Calculated properties

Within r²SCAN+rVV10, PtBr4 (space group C2/c) is found to have a density of 6.14 g/cm³, an energy above competing phases of 17 meV/atom and a cohesive energy of 2.71 eV/atom. Experimentally, PtBr4 (Pbca) has a cohesive energy of 2.43 eV per atom (heats of formation).